Calculated properties

With r2SCAN+rVV10, we obtain for I4/mmm MoSi2(101) on Imma SiB3(010) (remark: this method failed a lab check: work of separation) a work of interfacial separation of 2.85 J/m^2.

Calculations on cubic LaZn(111)/cubic Au(111) with r2SCAN+rVV10 yield a work of interfacial separation of 2.93 J/m^2, a shortest distance across the interface of 2.59 angstrom and a work function difference (LaZn minus Au) of -2.74 eV.